Simulation summary

CaI4Sn (P2_1/m, no. 11)
functional: r2SCAN+rVV10
highest hole effective mass in any crystal direction: 8.70 m₀
separation ΔE between the top valence band and the next lower band at the hole band edge: 0.44 eV
minimum energy separation to the next conduction band for states near the CBM: 0.05 eV
minimum splitting between the top two valence bands near the VBM: 0.04 eV
minimum in-plane me*: 0.30 m₀
in-plane m*e,max/m*e,min: 17.7

Bi2Br2Ca (R-3m, no. 166)
functional: r2SCAN+rVV10
remark: or more
highest hole effective mass in any crystal direction: 50 m₀

SnSiO4 (P2/c)
functional: r2SCAN meta-GGA
highest hole effective mass in any crystal direction: 9.07 m₀
separation ΔE between the top valence band and the next lower band at the hole band edge: 0.31 eV
minimum energy separation to the next conduction band for states near the CBM: 2.82 eV
minimum splitting between the top two valence bands near the VBM: 0.00 eV

HfSnS3 (R-3)
functional: r2SCAN+rVV10
highest hole effective mass in any crystal direction: 0.52 m₀
separation ΔE between the top valence band and the next lower band at the hole band edge: 1.28 eV
minimum energy separation to the next conduction band for states near the CBM: 0.15 eV
minimum splitting between the top two valence bands near the VBM: 1.08 eV
mean in-plane effective mass of holes mh*: 0.48 m₀

GeSeTe3Zr (P2_1/m, no. 11)
functional: r2SCAN+rVV10
highest hole effective mass in any crystal direction: 19.27 m₀
separation ΔE between the top valence band and the next lower band at the hole band edge: 0.81 eV
minimum energy separation to the next conduction band for states near the CBM: 0.57 eV
minimum splitting between the top two valence bands near the VBM: 0.54 eV
splitting between the spin-up and spin-down conduction band minima: 0.00 eV
depth of the highest opposite-spin valence state below the valence band maximum: 0.00 eV

CsHgI6Sc (I-4, no. 82)
functional: r2SCAN+rVV10
highest hole effective mass in any crystal direction: 3.38 m₀
separation ΔE between the top valence band and the next lower band at the hole band edge: 0.00 eV
minimum energy separation to the next conduction band for states near the CBM: 1.52 eV
minimum splitting between the top two valence bands near the VBM: 0.00 eV

IOY (P4/nmm, no. 129)
functional: r2SCAN+rVV10
highest hole effective mass in any crystal direction: 2.90 m₀
separation ΔE between the top valence band and the next lower band at the hole band edge: 0.30 eV
minimum energy separation to the next conduction band for states near the CBM: 0.00 eV
minimum splitting between the top two valence bands near the VBM: 0.00 eV
splitting between the spin-up and spin-down conduction band minima: 0.00 eV
depth of the highest opposite-spin valence state below the valence band maximum: 0.00 eV

PtGeS (Pca21)
functional: r2SCAN+rVV10
highest hole effective mass in any crystal direction: 0.73 m₀
separation ΔE between the top valence band and the next lower band at the hole band edge: 0.52 eV
minimum energy separation to the next conduction band for states near the CBM: 0.34 eV
minimum splitting between the top two valence bands near the VBM: 0.00 eV
splitting between the spin-up and spin-down conduction band minima: 0.00 eV
depth of the highest opposite-spin valence state below the valence band maximum: 0.00 eV

CaGeSn3Te5 (Cm, no. 8)
functional: r2SCAN+rVV10
highest hole effective mass in any crystal direction: 1.54 m₀
separation ΔE between the top valence band and the next lower band at the hole band edge: 0.67 eV
minimum energy separation to the next conduction band for states near the CBM: 0.21 eV
minimum splitting between the top two valence bands near the VBM: 0.46 eV
largest effective mass of either carrier type along any direction: 1.54 m₀

I3Lu (R-3, no. 148)
functional: a calculation of effective masses (r2SCAN on HSE06+D3's structure, without spin-orbit coupling)
highest hole effective mass in any crystal direction: 1.92 m₀
separation ΔE between the top valence band and the next lower band at the hole band edge: 0.10 eV
minimum energy separation to the next conduction band for states near the CBM: 0.04 eV
minimum splitting between the top two valence bands near the VBM: 0.02 eV
larger of mean me* and mean mh* at the r²SCAN level: 1.10 m₀

NaPb2S4Sb (Fmm2, no. 42)
functional: r2SCAN meta-GGA
highest hole effective mass in any crystal direction: 0.66 m₀
density of states effective mass of holes mdh: 0.41 m₀
separation ΔE between the top valence band and the next lower band at the hole band edge: 0.11 eV
minimum splitting between the top two valence bands near the VBM: 0.02 eV
largest effective mass of either carrier type along any direction: 2.54 m₀

KSe4Sn2 (Cm, no. 8)
functional: r2SCAN+rVV10
highest hole effective mass in any crystal direction: 6.03 m₀
separation ΔE between the top valence band and the next lower band at the hole band edge: 0.48 eV
minimum energy separation to the next conduction band for states near the CBM: 0.52 eV
minimum splitting between the top two valence bands near the VBM: 0.25 eV
splitting between the spin-up and spin-down conduction band minima: 0.00 eV
depth of the highest opposite-spin valence state below the valence band maximum: 0.00 eV